niobium selenide NbSe2 in P6_3/mmc, hexagonal, ultrathin sheet, 4 layers by PBE+D3(BJ) => mean distance to the nearest neighbour 2.593 Å, height between the outermost atoms 22.36 Å, mean spacing of the layers 6.328 Å
ZnSiSb2 in R3m, rhombohedral, (11-20) facet, 4.3 Å film by PBEsol => computed band gap 0.70 eV
SnSi2S5O in P1 by PBEsol => density 2.971 g/cm³, mean distance to the nearest neighbour 2.003 Å, lattice constant a 5.471 Å, lattice constant b 5.983 Å, lattice constant c 6.733 Å, mean distance from O to its nearest neighbour 1.651 Å
sodium iodide NaI, (110) thin film, about 11 Å thick, with Li for the outermost Na by PBEsol+D3(BJ) => ionization energy 5.82 eV